PBEsol gives monoclinic C₃Si₄Sn₃ (space group Cm, #8) a formation energy of 0.34 eV per atom. r2SCAN gives Pb substituting for Ag in Ag4SSe (space group P4mm) (1 in 16) a lattice constant a of 5.866 Å, a lattice constant c of 4.129 Å, a mean distance from the doped site to its 6 nearest neighbours of 3.013 Å and a change in volume per atom of 0.156 %. BLYP+U predicts that CdZn7S6Te2 (space group P3m1) has a calculated widest gap near the Fermi level of 0.319 eV and a calculated gap between filled and empty levels of 0.319 eV. PET-OMat-S (machine-learned potential) predicts that tetragonal Fe-Co-Ni compound FeCo₂Ni (space group P4mm, #99) has a volume of 11.0 Å³ per atom. OFR2 predicts that the (101̄0) facet of hexagonal titanium rhodium arsenide (TiRhAs) (space group P6̄2m, #189) (22.3 Å film) has a density of states within about 0.2 eV of the Fermi level of 0.670 states/eV per atom. r2SCAN+rVV10 gives orthorhombic ordered BaSn₀.₅Ge₀.₅ (010) (space group Amm2, #38) (10.3 Å film) (remark: doubtful: it includes the strain energy of another functional's geometry) a surface energy of 0.87 J/m². LDA gives hexagonal Sc-Ir-Rh-Sn compound Sc₃IrRh₂Sn₃ (101̄0) (space group P6̄2m, #189) (6.4 Å film) (remark: doubtful: it includes the strain energy of another functional's geometry) a surface energy of 1.79 J/m². PBEsol predicts that a cobalt-on-iron substitution in orthorhombic ruthenium iron silicide (RuFeSi) (space group Cmcm, #63) (8.33% Co) has a lattice constant a of 3.794 Å, a lattice constant b of 8.150 Å, a lattice constant c of 4.647 Å, a mean distance from the doped site to its 12 nearest neighbours of 2.554 Å and a change in volume per atom of -0.203 %.